Simulation summary

1. Tl2PtSiSe4 in No. 140: r2SCAN+rVV10 conduction-band effective mass 0.41 mₑ
2. CsAgTe in No. 62: r²SCAN conduction-band effective mass 0.15 mₑ
3. strontium trisulfide in No. 113: r²SCAN conduction-band effective mass 0.72 mₑ
4. FeOCl-type zirconium nitride iodide: r2SCAN+D4 conduction-band effective mass 0.47 mₑ
5. SbOI in Cmce: r²SCAN conduction-band effective mass 0.35 mₑ
6. BaCuScTe3 in No. 63: r²SCAN conduction-band effective mass 0.59 mₑ
7. Cu3TaTeSe3 in R3m: r²SCAN conduction-band effective mass 1.08 mₑ
8. RbAg3Se2 in No. 12: r2SCAN+rVV10 conduction-band effective mass 0.17 mₑ